Computed values

| crystal | symmetry | method | result |
|---|---|---|---|
| TiZrSi<sub>2</sub>Se<sub>2</sub> | No. 99 | DFT (r2SCAN) | bulk modulus 54 GPa |
| InPd<sub>2</sub>S<sub>3</sub> | No. 164 | DFT (r2SCAN) | states at the Fermi level 0.39 per eV per atom |